crystal	symmetry	method	remark	highest Γ-point phonon frequency [1/cm]
PbTe2Zn	#186	LDA	without LO-TO splitting	201